Calculated properties

1. ferroelectric orthorhombic hafnium oxide, C substitutional on O, charge +3, spin 1/2, on the O site with 4 Hf at a mean 2.18 Å, about C1 symmetry, nucleus: Hf with 6 O at 2.02 to 2.32 Å and 1 C at 2.25 Å, 2.25 Å from the atom with the most spin: r2SCAN on HSE06 geometries (remark: the electron may be partly the host's own; the isotropic part lacks core polarization) Hf-177 isotropic HFCC 49.2 MHz, ¹⁷⁷Hf dipolar HFC A_dip (A∥ = A_iso + 2A_dip) 10.5 MHz